1. Gd-doped tetragonal (P42/nmc) HfO2 with Gd on 6.25% of cation sites and compensating vacancies on 1.56% of O sites, clamped to the polar phase's (111) plane at +2% biaxial strain, in its own lowest orientation, one quasi-random Hf30Gd2O63 cell: r²SCAN (remark: the same calculation in r2SCAN+rVV10 missed its lab check; the tetragonal cell is distorted, and is tetragonal only on average) energy relative to the polar Pca21 film 10.7 meV per formula unit
2. antipolar orthorhombic (Pbca) ZrO2 with Ga on 6.25% of the cation sites and compensating vacancies on 1.56% of the O sites, clamped to the polar phase's (111) plane at +1% biaxial strain, in its own lowest orientation, one quasi-random Zr30Ga2O63 cell: LDA (remark: not checked against measurements) energy relative to the polar Pca21 film 4.6 meV per formula unit
3. t-ZrO2 (space group P42/nmc) with uncompensated vacancies on 1.56% of the O sublattice, clamped to the polar phase's (111) plane at +2% biaxial strain, in its own lowest orientation, Zr32O63 cell: r2SCAN+rVV10 (remark: this method missed its lab check) energy relative to the polar Pca21 film 17.8 meV per formula unit
4. polar orthorhombic (Pca21) Hf0.5Zr0.5O2 with Ba on 3.12% of the cation sites and compensating vacancies on 1.56% of the O sites, clamped to the polar phase's (001) plane at -1% biaxial strain, in its own lowest orientation, one quasi-random Zr16Hf15BaO63 cell: LDA (remark: not checked against measurements) energy relative to the polar Pca21 film 0.0 meV per formula unit
5. polar orthorhombic HfO2 (space group 29) with cation-site La at 6.25% and compensating O vacancies on 1.56% of the O sublattice, clamped to the polar phase's (001) plane at +1% biaxial strain, in its own lowest orientation, one quasi-random Hf30La2O63 cell: r2SCAN+rVV10 (remark: not checked against measurements) energy relative to the polar Pca21 film -5.7 meV per formula unit
6. monoclinic (P21/c) HfO2 with In on 6.25% of the cation sites and compensating vacancies on 1.56% of the O sites, clamped to the polar phase's (111) plane at 0% biaxial strain, in its own lowest orientation, one quasi-random Hf30In2O63 cell: GGA-PBEsol (remark: not checked against measurements; the monoclinic phase is strongly distorted) energy relative to the polar Pca21 film 29.3 meV per formula unit
7. antipolar orthorhombic (Pbca) ZrO2 doped with 3.12 cat.% Zn, charge-compensated by oxygen vacancies on 1.56% of the O sites, clamped to the polar phase's (001) plane at -2% biaxial strain, in its own lowest orientation, one quasi-random Zr31ZnO63 cell: LDA (remark: not checked against measurements) energy relative to the polar Pca21 film -39.2 meV per formula unit
8. lanthanum and niobium co-doped HfO2, antipolar orthorhombic phase (Pbca), at 6.25% and 6.25% of cation sites, respectively, clamped to the polar phase's (001) plane at -2% biaxial strain, in its own lowest orientation, one quasi-random Hf28La2Nb2O64 cell: GGA-PBEsol (remark: not checked against measurements) energy relative to the polar Pca21 film -41.8 meV per formula unit
9. antipolar orthorhombic (Pbca) Hf0.5Zr0.5O2 doped with 3.12 cat.% Sr, charge-compensated by oxygen vacancies on 1.56% of the O sites, clamped to the polar phase's (001) plane at -2% biaxial strain, in its own lowest orientation, one quasi-random Zr16Hf15SrO63 cell: r2SCAN+rVV10 (remark: not checked against measurements) energy relative to the polar Pca21 film -46.7 meV per formula unit
10. HfO2:Sc (6.25 cat%) in the monoclinic P21/c phase with compensating V_O on 1.56% of sites, clamped to the polar phase's (111) plane at +1% biaxial strain, in its own lowest orientation, one quasi-random Hf30Sc2O63 cell: r2SCAN+rVV10 (remark: not checked against measurements) energy relative to the polar Pca21 film 27.1 meV per formula unit
11. Lu-doped tetragonal (P42/nmc) HfO2 with Lu on 6.25% of cation sites and compensating vacancies on 1.56% of O sites, clamped to the polar phase's (111) plane at -2% biaxial strain, in its own lowest orientation, one quasi-random Hf30Lu2O63 cell: r²SCAN (remark: the same calculation in r2SCAN+rVV10 missed its lab check; the tetragonal cell is distorted, and is tetragonal only on average) energy relative to the polar Pca21 film 23.5 meV per formula unit
12. P21/c Hf0.5Zr0.5O2 with 12.5% of the cations replaced by Ce, clamped to the polar phase's (001) plane at +2% biaxial strain, in its own lowest orientation, one quasi-random Hf14Zr14Ce4O64 cell: LDA (remark: not checked against measurements) energy relative to the polar Pca21 film -48.6 meV per formula unit
13. HfO2:Y (12.5 cat%) in the monoclinic P21/c phase with compensating V_O on 3.12% of sites, clamped to the polar phase's (001) plane at +2% biaxial strain, in its own lowest orientation, one quasi-random Hf28Y4O62 cell: GGA-PBEsol (remark: not checked against measurements) energy relative to the polar Pca21 film -63.5 meV per formula unit
14. monoclinic (P21/c) ZrO2 with Ca on 6.25% of the cation sites and compensating vacancies on 3.12% of the O sites, clamped to the polar phase's (001) plane at +2% biaxial strain, in its own lowest orientation, one quasi-random Zr30Ca2O62 cell: r²SCAN (remark: not checked against measurements; the polar phase is strongly distorted) energy relative to the polar Pca21 film -67.0 meV per formula unit
15. antipolar orthorhombic (Pbca) ZrO2, clamped to the polar phase's (011) plane at +3% biaxial strain, in its own lowest orientation: r2SCAN+rVV10 (remark: not checked against measurements) energy relative to the polar Pca21 film 8.6 meV per formula unit
16. antipolar orthorhombic (Pbca) Hf0.5Zr0.5O2 doped with 6.25 cat.% Ba, charge-compensated by oxygen vacancies on 3.12% of the O sites, clamped to the polar phase's (111) plane at +2% biaxial strain, in its own lowest orientation, one quasi-random Hf15Zr15Ba2O62 cell: HSE06 on r2SCAN+rVV10 geometries (remark: not checked against measurements; the polar phase is strongly distorted) energy relative to the polar Pca21 film -5.9 meV per formula unit
17. non-polar orthorhombic (Pbcn) Hf0.5Zr0.5O2, clamped to the polar phase's (101) plane at +3% biaxial strain, in its own lowest orientation, one quasi-random Hf16Zr16O64 cell: r2SCAN+rVV10 (remark: not checked against measurements) energy relative to the polar Pca21 film 24.3 meV per formula unit
18. non-polar orthorhombic Hf0.5Zr0.5O2 (space group Pbcn) co-doped with 6.25 cat.% Y and 6.25 cat.% Ta, clamped to the polar phase's (001) plane at -2% biaxial strain, in its own lowest orientation, one quasi-random Hf14Zr14Y2Ta2O64 cell: GGA-PBEsol (remark: not checked against measurements) energy relative to the polar Pca21 film 44.3 meV per formula unit
19. antipolar orthorhombic (Pbca) ZrO2 with Sn on 6.25% of the cation sites, clamped to the polar phase's (111) plane at -2% biaxial strain, in its own lowest orientation, one quasi-random Zr30Sn2O64 cell: HSE06 on r2SCAN+rVV10 geometries (remark: not checked against measurements) energy relative to the polar Pca21 film -16.0 meV per formula unit
20. Sc-doped tetragonal (P42/nmc) HfO2 with Sc on 12.5% of cation sites and compensating vacancies on 3.12% of O sites, clamped to the polar phase's (111) plane at -2% biaxial strain, in its own lowest orientation, one quasi-random Hf28Sc4O62 cell: r²SCAN (remark: the same calculation in r2SCAN+rVV10 missed its lab check; the tetragonal cell is distorted, and is tetragonal only on average) energy relative to the polar Pca21 film -3.0 meV per formula unit
21. monoclinic (P21/c) HfO2 with uncompensated vacancies on 3.12% of the O sites, clamped to the polar phase's (111) plane at +2% biaxial strain, in its own lowest orientation, Hf32O62 cell: r2SCAN+rVV10 (remark: not checked against measurements) energy relative to the polar Pca21 film -7.0 meV per formula unit
22. Hf0.5Zr0.5O2:Ca (6.25 cat%) in the monoclinic P21/c phase with compensating V_O on 3.12% of sites, clamped to the polar phase's (001) plane at -2% biaxial strain, in its own lowest orientation, one quasi-random Hf15Zr15Ca2O62 cell: GGA-PBEsol (remark: not checked against measurements) energy relative to the polar Pca21 film -26.0 meV per formula unit
23. antipolar orthorhombic (Pbca) HfO2 doped with 12.5 cat.% La, charge-compensated by oxygen vacancies on 3.12% of the O sites, clamped to the polar phase's (001) plane at +2% biaxial strain, in its own lowest orientation, one quasi-random Hf28La4O62 cell: r2SCAN+rVV10 (remark: not checked against measurements; the polar phase is strongly distorted) energy relative to the polar Pca21 film -14.7 meV per formula unit